dehydrated surface of amorphous SiO2 bearing strained, exposed Si centers and 1.4 free OH groups per square nanometer, reaction SiH3Cl → SiH3* + Cl*, slab cell with a surface area of 1.45 nm² by r2SCAN+rVV10 (remark: this method missed its lab check on barriers; one patch of a glass that a learned potential made; the slab has a lower form) -> activation energy Ea referenced to the adsorbed state 0.63 eV, apparent barrier (transition state vs. separated reactants) 0.14 eV
H-terminated Si(111) with one H per top-layer Si atom, etch step (*Si)GeH2F + HF(g) → *SiH + GeH2F2(g) (HF breaking the last Ge-Si back bond), A = 1.15 nm² per surface cell by RPBE//r2SCAN+rVV10 (remark: r2SCAN+rVV10 missed its lab check on barriers) -> activation energy Ea, referenced to the adsorbed state 1.89 eV, energy of the transition state relative to the isolated reactants 1.71 eV, backward barrier from the adsorbed product state 2.00 eV